DFT results

- GaRh3O6 (R3, No. 146): r²SCAN heat of formation -1.2 eV per atom
- zinc blende LiF: r2SCAN+rVV10 heat of formation -3.1 eV per atom [measured: LiF (Fm-3m): formation enthalpy -616 kJ/mol, or -3.19 eV/atom (298.15 K)]
- NiMnO2F2 (P2/c, No. 13): r2SCAN+U heat of formation -2.0 eV per atom
- ScSiB (P-6m2, No. 187): r2SCAN+rVV10 heat of formation -0.7 eV per atom
- Co5Ir (P-62m, No. 189): r²SCAN heat of formation 0.0 eV per atom
- Os4Ga2Al2Ge3 (P-4c2, No. 116): r²SCAN heat of formation -0.2 eV per atom
- NaLiB2C2 (Pbam): r²SCAN heat of formation -0.2 eV per atom
- Rb5Li8Mg6H8F17 (Amm2, No. 38): r2SCAN+rVV10 heat of formation -2.5 eV per atom
- Ba3Ta2O7 (I4/mmm, No. 139): r²SCAN heat of formation -3.1 eV per atom
- Y3AsN4 (I-43m, No. 217): r²SCAN heat of formation -1.4 eV per atom
- K3NaBe2F8 (P-3m1): r²SCAN heat of formation -3.3 eV per atom
- Ag4ZnAl3 (P-6m2, No. 187): r²SCAN heat of formation 0.0 eV per atom
- MgCu6Zn5 (C2/m): r²SCAN heat of formation -0.1 eV per atom
- CsReO4 (R3, No. 146): PBE0 heat of formation -1.9 eV per atom [measured: CsReO4 (Pnma): formation enthalpy -1076 kJ/mol (298 K)]
- Sc3Ir4In (Im-3m, No. 229): r²SCAN heat of formation -0.9 eV per atom
- Y9HgTaMo5O32 (P2, No. 3): r²SCAN heat of formation -3.0 eV per atom
- Nb2GaSi3 (Amm2, No. 38): r²SCAN heat of formation -0.4 eV per atom
- TlYTe4 (P4/nbm, No. 125): r2SCAN+rVV10 heat of formation -0.8 eV per atom
- CaAs2O6 (C2/c, No. 15): r²SCAN heat of formation -1.9 eV per atom
- Be2GeSe4 (I-4, No. 82): r2SCAN+rVV10 heat of formation -0.6 eV per atom
- WMoO4 (Cmmm, No. 65): r2SCAN+U heat of formation -2.1 eV per atom
- InSn4Sb7 (P-3m1): r2SCAN+rVV10 heat of formation 0.0 eV per atom
- Zr2O3S (Pcca, No. 54): r²SCAN heat of formation -3.2 eV per atom
- Sc4MgB4ON2 (P-3m1, No. 164): r²SCAN heat of formation -1.6 eV per atom